{"formula": "CoCu4Al2", "sg": "R-3m", "case": "Fe substitutional on Cu (next to 12 Cu), with 25% iron", "xc": "PBEsol+DMFT", "largest local d moment surviving at long times in the paramagnet [μB]": 2.318, "largest instantaneous d-shell moment m_inst [μB]": 2.621}
{"formula": "In3GaAl2As5P", "sg": "Cm", "xc": "HSE12s", "theoretical energy gap [eV]": 1.46}
{"formula": "muriate of potash", "xc": "LDA", "average ε∞": 2.421, "orientationally averaged refractive index in the long-wavelength limit": 1.556, "birefringence (ne − no)": 0.000, "experiment": "electronic permittivity 2.17, refractive index 1.49 (at 1064 nm)"}
{"formula": "UPd2S4", "sg": "C2/c", "case": "neutral Pd monovacancy, 28-atom cell, chemical potentials of the pure elements", "xc": "PET-OMat-S (machine-learned potential)", "formation energy E_f [eV]": 0.77}
{"formula": "Li4SeO5(0 0 1)", "sg": "C2/c", "case": "15.5 Å thick film", "xc": "r2SCAN", "conduction band minimum below the vacuum level [eV]": 2.31}
{"formula": "Mg2CdHgTe4", "sg": "P3m1", "case": "(11-20) surface, 9.2 Å film", "xc": "HSE06", "ionisation energy [eV]": 5.92}
{"formula": "YPdZnGe2", "sg": "I-4m2", "case": "Al substitutional on Ge, site fraction 1/10", "xc": "BEEF-vdW", "substitution energy E_sub [eV]": -0.28}
{"formula": "In2GaPSb2", "sg": "I-4m2", "case": "(100) surface, 8.7 Å film", "xc": "HSE06", "ionisation energy [eV]": 4.93}
{"formula": "cadmium carbodiimide", "sg": "R-3m", "case": "As substitutional on N, site fraction 1/16", "xc": "r2SCAN", "lattice parameter a [Å]": 3.634, "c [Å]": 14.72, "avg. dopant–NN distance [Å]": 1.762, "ΔV_atom/V_atom [%]": 6.198}
{"formula": "In3AlO6(11-20)", "sg": "P-6m2", "case": "5.1 Å thick film", "xc": "HSE06", "nearest-neighbor distance averaged over all atoms [Å]": 1.946, "film thickness (nucleus to nucleus) [Å]": 3.805, "shortest interatomic contact [Å]": 1.765}
{"formula": "K4CuAgSbBi", "sg": "Cm", "xc": "PBEsol", "compression modulus [GPa]": 18}
{"formula": "NbW2Mo3(1 0 0)", "sg": "Cmmm", "case": "9.0 Å thick film", "xc": "mBEEF", "electronic density of states near the Fermi level (within about 0.2 eV) [states/eV per atom]": 0.735}
{"formula": "K3Ir2O6", "sg": "R-3", "case": "Na substituting for K, 1 in 12", "xc": "LDA", "remark": "doubtful: it includes the strain energy of another functional's geometry", "substitution energy E_sub [eV]": 0.49}
{"formula": "Mg5Pt20Zn13Sn2", "sg": "C2/m", "case": "dopant pair: middle", "xc": "r2SCAN+D3(BJ)-ATM", "electronic density of states near the Fermi level (within about 0.4 eV) [states/eV per atom]": 0.211}
{"formula": "TbIr2B2", "sg": "Fddd", "xc": "SCAN+rVV10", "electronic density of states near the Fermi level (within about 0.2 eV) [states/eV per atom]": 0.632, "near-EF spin polarization [%]": -30.20, "largest local magnetic moment (spin contribution) [μB]": 5.830}
{"formula": "Y2CuNi3Ge4", "sg": "P-4m2", "case": "neutral Ge monovacancy (site 1 of 3), 30 atoms per supercell", "xc": "HISS", "electronic density of states near the Fermi level (within about 0.4 eV) [states/eV per atom]": 0.346}
{"formula": "MgInF5", "sg": "C2/c", "case": "neutral Mg self-interstitial, 28 atoms per supercell", "xc": "r2SCAN", "largest displacement of a host atom [Å]": 1.710}
{"formula": "Y2PTe", "sg": "P6_3/mmc", "xc": "AM05", "electronic density of states near the Fermi level (within about 0.4 eV) [states/eV per atom]": 0.385}
{"formula": "SrTeF6(0 1 0)", "sg": "C2/m", "case": "9.5 Å thick film", "xc": "PBEsol", "ionisation energy [eV]": 6.43}
{"formula": "La2Au4CuGa3", "sg": "P-4m2", "case": "Pd substituting for Au (site 3 of 3), 12.5% Pd", "xc": "PBEsol", "electronic density of states near the Fermi level (within about 0.4 eV) [states/eV per atom]": 0.601}
{"formula": "Cd4ZnSe2Te3", "sg": "R3m", "xc": "AM05", "remark": "doubtful: it includes the strain energy of another functional's geometry", "formation energy from the elements [eV atom⁻¹]": -0.42}
{"formula": "TaRh2(0 0 1)", "sg": "Cmcm", "case": "5.8 Å thick film", "xc": "r2SCAN", "electronic density of states near the Fermi level (within about 0.2 eV) [states/eV per atom]": 0.808}
{"formula": "La2Au3", "sg": "I4/mmm", "case": "In substitutional on Au (next to 6 Au and 8 La), site fraction 1/15", "xc": "N12", "electronic density of states near the Fermi level (within about 0.4 eV) [states/eV per atom]": 0.729}
{"formula": "CsCdAs", "sg": "P4/nmm", "case": "(100) surface, 13.8 Å film", "xc": "HSE06", "nearest-neighbor distance averaged over all atoms [Å]": 3.031, "film thickness (nucleus to nucleus) [Å]": 12.29, "shortest interatomic contact [Å]": 2.637}